Calculated properties

SrNi2ZnF8 [Cmmm], (100) surface, 10.2 Å film by PBEsol+DMFT => max. long-lived d moment (PM state) 1.944 μ_B, largest equal-time local magnetic moment of any d shell 1.959 μ_B
RbAgInCl6 [C2, #5] by PBEsol => formation energy -1.1 eV/atom
(1 1 0) Pd5Ag4Zn surface [P4/mmm, #123], d_slab = 4.0 Å by HSE12 => theoretical electronic band gap 0.0 eV
(1 1 0) NbRu2Fe surface [P4/mmm, #123], d_slab = 8.8 Å by PBEsol => net spin moment 0.9 μB per atom
TiTaWAl, (110) film, approx. thickness 12 Å, Ga instead of the outermost Al by PBEsol => theoretical electronic band gap 0.0 eV
(1 1 0) Ta3W4Mo surface [P4/mmm, #123], d_slab = 11.3 Å by r2SCAN+SOC => work function Φ 4.8 eV
Nb3Au [Pm-3n, #223], Rh substituting for Au, 1 of 8 replaced by r2SCAN+SOC => N(E) within ~0.4 eV of EF 1.091 states/eV per atom
Bi2InSe4I [C2/m, #12], neutral vacancy on the Se sublattice (next to 2 Bi and 1 In), calculated in a cell of 24 atoms by r2SCAN-L => theoretical largest eigenvalue gap in the neighborhood of the Fermi level 0.969 eV, theoretical energy separation between the highest filled and lowest empty states 0.969 eV
Zr2O [P-3m1, #164], neutral vacancy on the O sublattice, calculated in a cell of 27 atoms by r2SCAN-L => N(E) within ~0.4 eV of EF 0.450 states/eV per atom
CsFeF4 [P4/nmm, #129], Ra substituting for Cs (site 2 of 2), 1 of 4 replaced by r²SCAN (remark: not the ground state) => net spin magnetization integrated over the cell 19 μ_B, largest atomic spin magnetic moment 4.175 μ_B
Ba2SrAg3O6 [C2/m, #12] by vdW-DF => formation energy -1.8 eV/atom
Pt7Ni2 [P-31m, #162] by PBEsol => N(E) within ~0.2 eV of EF 1.605 states/eV per atom, degree of spin polarisation around EF -39.41 %, isotropic shear modulus μ (Hill approximation) 90.87 GPa, E_VRH 245.1 GPa, C11 414.2 GPa, C12 210.0 GPa
Sn2Ge11Si3 [Pm, #6] by LDA (remark: doubtful: it includes the strain energy of another functional's geometry) => formation energy 0.0 eV/atom
Pt2PdNi6 [P42/mnm], (100) surface, 11.5 Å film by optPBE-vdW => work function Φ 5.0 eV
BaMg2AgGa [I4mm, #107], neutral antisite Ag on the Ga sublattice, pure-element reservoirs, 25-atom supercell by PBEsol => E_form 0.3 eV
(11-20) Mo3RuCo2Si3 surface [P3m1, #156], d_slab = 7.9 Å by r2SCAN+rVV10 (remark: doubtful: it includes the strain energy of another functional's geometry) => surface formation energy 2.5 J m⁻²
(1 0 0) LaZnAs2 surface [P4/nmm, #129], d_slab = 6.1 Å by rev-vdW-DF2 (remark: doubtful: it includes the strain energy of another functional's geometry) => surface formation energy 0.8 J m⁻²
Co2B [I4/mcm, #140], P substituting for B, dopant: P, 25% by PBEsol+DMFT => max. long-lived d moment (PM state) 0.415 μ_B, largest equal-time local magnetic moment of any d shell 1.469 μ_B
HfZr2NbN4 [P4/mmm] by optB88-vdW => N(E) within ~0.4 eV of EF 0.332 states/eV per atom
Tl5In3Te4 [P3m1, #156] by r²SCAN => mean atomic volume 35 Å^3/atom
BaAu2Sn [R-3m, #166], Zn substituting for Au, 1 of 16 replaced by PBEsol => N(E) within ~0.4 eV of EF 0.447 states/eV per atom
Y4Al2O [I4/mmm, #139] by PBEsol => formation energy -1.1 eV/atom
(1 0 0) Co3B surface [Pnma, #62], d_slab = 10.2 Å by HSE06 => N(E) within ~0.2 eV of EF 0.189 states/eV per atom, degree of spin polarisation around EF 14.75 %, largest atomic spin magnetic moment 2.125 μ_B
K3YB2O6 [Pnnm, #58], Cl substituting for O (site 2 of 2), 1 of 24 replaced by LDA => theoretical largest eigenvalue gap in the neighborhood of the Fermi level 2.924 eV, theoretical energy separation between the highest filled and lowest empty states 0.000 eV
Cd5Hg7S12 [Pm] by PBEsol => mean atomic volume 25 Å^3/atom
Zr2Ti2Nb2Ni9 [P1, #1] by MACE-MPA-0 (machine-learned potential) => energy of mixing ΔE_mix (reference states: Ti2Nb4Ni9 and Zr4Ti2Ni9, both in space group Cm) 2.413 meV/atom
Sc2RuZn2 [I4/mmm, #139] by MACE-MPA-0 (machine-learned potential) => mean atomic volume 17 Å^3/atom
InAlGa2SbAs3 [Pmm2, #25] by HSE06 => mean nearest-neighbour (NN) distance of gallium for a coordination number of 4 2.523 Å
Cr3CN [Cmcm], (110) surface, 7.9 Å film by r²SCAN => N(E) within ~0.2 eV of EF 0.901 states/eV per atom
Cs2SiH2F4 [C2/m] by r²SCAN => mean atomic volume 17 Å^3/atom
Cd7HgSe8 [P3m1, #156], neutral vacancy on the Se sublattice (site 1 of 8), pure-element reservoirs, 48-atom supercell by HSE06 (remark: doubtful: it includes the strain energy of another functional's geometry) => E_form 3.2 eV
Ta2W3Mo2 [C2/m, #12] by r2SCAN+SOC => N(E) within ~0.4 eV of EF 0.514 states/eV per atom